Calculated properties

Nb$_{2}$Ir$_{3}$Ru$_{3}$ (P$\bar{6}$m2), superlattice with 1/1 periodicity; MACE-MPA-0 (machine-learned potential); shear modulus (Hill average) 145.8 GPa; Young's modulus (Hill average) 380.4 GPa; highest zone-centre vibration of the computed cell 204.1 cm⁻¹; Poisson's ratio (Hill average) 0.304; longitudinal speed of sound in a polycrystal 5.936 km/s; transverse speed of sound in a polycrystal 3.147 km/s
Ag$_{2}$AlGaO$_{4}$ (P$\bar{3}$m1), superlattice with 3/3 periodicity; MACE-MPA-0 (machine-learned potential); formation energy -1.7 eV/atom
Ag2 Al3 Cu1 Mo1 W1 (Pm, no. 6), periodic 2/2 multilayer; OFR2 (remark: doubtful: the average over energy may be far from the value at the Fermi level itself, and can even change the other way); density of states within about 0.4 eV of the Fermi level 0.597 states/eV per atom
Cs$_{2}$Al$_{2}$BiAsH$_{2}$ (P3m1), superlattice with 1/1 periodicity; DFT (LDA); bulk modulus 33 GPa
FeCo2Ni2Pt (Amm2), 1 + 1 superlattice; DFT-r2SCAN (remark: doubtful: it includes the strain energy of another functional's geometry); formation energy -0.1 eV/atom
LaRhIn2 (Cmcm); PET-OMat-S (machine-learned potential); formation energy -0.7 eV/atom
Co2PtPdCuSi (P-4m2), 4 + 4 superlattice; MACE-MPA-0 (machine-learned potential); formation energy 0.0 eV/atom
Cu2AlInBr8 (C2), 1 + 1 superlattice; PET-OMAD-S (machine-learned potential); formation energy -0.8 eV/atom